Q: What does HSE06 (VASP, on relaxed structures, arrangements: 3) give for the Si hop via Si(0)–Si(III)–O at the (110) Si/SiO$_{2}$ boundary (model G, entry no. 28: r_Si–Si = 2.37 Å, θ_Si–O–Si = 144°) strained by -3.0%?
A: The form. energy w.r.t. the atom in c-Si is 3.48 eV.

Q: What does BEEF-vdW (Quantum ESPRESSO, free layers: 3, k points: 12, layers: 6) give for O adsorbed on monolayer V on Mo(110)?
A: The O chemisorption energy at 1/4 ML is -5.12 eV.

Task: estimate the BEEF-vdW (VASP, free layers: 3, k points: 12, layers: 7) result for O/W(110) at +2% strain.
Answer: O chemisorption energy at 1/4 ML -4.01 eV and work function at 1/4 ML relative to the clean surface 0.05 eV

Q: What does the mean of r²SCAN and BEEF-vdW give for O* on +1%-strained Ir_ML/Os/Ir(111)?
A: The O chemisorption energy at 1/4 ML is -1.46 eV, the work function at 1/4 ML relative to the clean surface is 0.45 eV and the energy cost of switching the first and second atomic layers with O on the surface is -0.043 eV per atom.